First-principles data

formula  space group  system  theory  remark  result  expt.
Ni5Cu3  Cmmm  -  EAM (force field)  -  volume per atom 11.2 Å3/atom  -
V6SnSi  Pm-3  -  DFT (r2SCAN)  -  formation energy -0.28 eV/atom  -
SrPbMgH6  P3m1  -  LAK  -  volume per atom 12.9 Å3/atom  -
CrAu6In  P4/mmm  spins ferromagnetic  DFT (r2SCAN)  -  unit cell dimension a 4.157 Å; cell parameter along the c axis 8.241 Å; ρ 15.73 g/cm^3; average nearest-neighbor distance ⟨dNN⟩ 2.895 Å  -
VPt2S2Se4  P-3m1  spins alternating (0001) planes  TM  -  magnetic moment per atom 0.00 μB/atom  -
Ruddlesden-Popper Sr2SnO4  I4/mmm  -  DFT (LDA)  doubtful: it includes the strain energy of another functional's geometry  formation energy -2.72 eV/atom  -
Nb4Cd3  I4/mmm  -  PET-OMat-S (machine-learned potential)  -  stiffness matrix element C44 45.66 GPa; polycrystalline Poisson's ratio ν (Hill average) 0.343  -
LaAuO2  Pnnm  -  DFT (PBEsol)  -  electron effective mass 0.39 mₑ  -
SnGe4C7  P3m1  -  GFN1-xTB (tight binding)  -  volume per atom 11.3 Å3/atom  -
Cd2Mn2SSe3  P1  +2.4% uniaxial strain along [001]  DFT (r2SCAN)  -  hole effective mass mh* harmonically averaged over directions 0.692 mₑ; maximum local spin moment 4.396 μ_B; strain energy per atom 2.086 meV/atom; applied uniaxial stress (σ > 0 for tension) 1.104 GPa  -
CoAg2CuSn2  Immm  -  SevenNet-l3i5 (machine-learned potential)  not the ground state  formation energy 0.11 eV/atom  -
NiSiP2  P-4m2  P-4m2 order  DFT (r2SCAN)  -  mean density of states in a window of roughly ±0.4 eV centred on EF 0.395 states/eV per atom  -
Cu4P6N12O  I-43m  -  PBEsol+SOC  -  mean density of states in a window of roughly ±0.4 eV centred on EF 0.520 states/eV per atom; maximum local spin moment 0.500 μ_B; magnitude of the largest atomic orbital magnetic moment 0.076 μ_B  -
La3Cu  Pnma  -  DFT (r2SCAN)  -  mean density of states in a window of roughly ±0.4 eV centred on EF 1.177 states/eV per atom  -
ZrS2  P6_3mc  -0.5% biaxial strain in the (0001) plane  HSE06+D3  -  unit cell dimension a 3.644 Å; cell parameter along the c axis 12.16 Å; ρ 3.689 g/cm^3; average nearest-neighbor distance ⟨dNN⟩ 2.552 Å; shortest Zr nearest-neighbour distance 2.552 Å; longest Zr–neighbour distance in the first coordination sphere 2.553 Å  unstrained ZrS2 (hexagonal, P-3m1): density = 3.87 g/cm³
Ta2FeZn  P4/mmm  -  MACE-MPA-0 (machine-learned potential)  without LO-TO splitting  top zone-centre optical mode 171 cm-1  -
CdCu7O8  P3m1  -1.5% biaxial strain in the (0001) plane  DFT (PBEsol)  -  volume per atom 11.4 Å3/atom  -
C8H6N2O2Te4  P-1  -2% biaxial strain in the (010) plane  r²SCAN+D3(BJ)  -  volume per atom 14.2 Å3/atom  -
NaLiB2C2  P-6m2  +2% uniaxial strain along [0001]  DFT (r2SCAN)  -  calculated lowest direct bandgap 1.204 eV  -
V2W4C3N3  P3m1  -  DFT (r2SCAN)  -  bulk modulus B0 368 GPa  -
Ti3RuPt2Si3  P3m1  -  DFT (r2SCAN)  -  ρ 7.837 g/cm^3; average nearest-neighbor distance ⟨dNN⟩ 2.507 Å; unit cell dimension a 4.045 Å; cell parameter along the c axis 10.76 Å; ⟨d⟩ from the Ru site to its 8 NNs 2.572 Å  -
Mn3Ge  P6_3/mmc  -  hybrid DFT (HSE06)  -  magnetic moment per atom 2.47 μB/atom  Mn3Ge (D0_22, I4/mmm): saturation moment per atom = 0.23 μB (298 K, composition Mn3.4Ge)
Ti2Br3ClI2  Pm  -  HSE06+D3  -  volume per atom 31.9 Å3/atom  -
MgCdS2  P3m1  -1% biaxial strain in the (10-10) plane  MS1  -  volume per atom 24.0 Å3/atom  -
ZnBi2O6  C2  -  DFT (r2SCAN)  -  unit cell dimension a 10.84 Å; b-axis length 4.048 Å; cell parameter along the c axis 5.832 Å; ρ 8.222 g/cm^3; average nearest-neighbor distance ⟨dNN⟩ 2.002 Å; β (conventional cell) 113.9 deg  -
PdAu2Zn2  R-3m  -  DFT (PBEsol)  -  mean density of states in a window of roughly ±0.2 eV centred on EF 0.235 states/eV per atom  -
Y2Nb3VGe4  C222  -  PET-OMat-S (machine-learned potential)  -  shear modulus (VRH average) 45.60 GPa; E_Hill 121.5 GPa; polycrystalline Poisson's ratio ν (Hill average) 0.332; longitudinal acoustic velocity (polycrystalline average) 5.130 km s⁻¹; polycrystalline transverse sound velocity 2.572 km s⁻¹; θD^el 320.6 K  -
CF5NS2  P-1  -  rev-vdW-DF2  -  calculated band gap 2.71 eV  -
Zr4C2AsSe  P-6m2  on the lattice of Ti4C2AsSe  hybrid DFT (HSE06)  -  calculated band gap 0.00 eV  -
Ni5GaP  P4/mmm  +1% biaxial strain in the (100) plane  DFT (PBEsol)  -  calculated band gap 0.00 eV  -
SnIn2GeP4  Fmm2  -  WC  doubtful: it includes the strain energy of another functional's geometry  formation energy -0.04 eV/atom  -
Nb3MoAl2C2  P3m1  -  DFT (r2SCAN)  -  bulk modulus B0 188 GPa  -